[r2SCAN] Ti3MoIr (space group Cmcm): total magnetic moment per atom = 0.0 Bohr magnetons per atom
[r2SCAN] BaCa2O3 (space group P-3m1): total magnetic moment per atom = 0.0 Bohr magnetons per atom
[r2SCAN] Zr36VGe17N18 (space group P-6m2) (remark: the magnetic order is undecided): total magnetic moment per atom = 0.0 Bohr magnetons per atom
[r2SCAN] Mg3InN (space group Pm-3m): total magnetic moment per atom = 0.0 Bohr magnetons per atom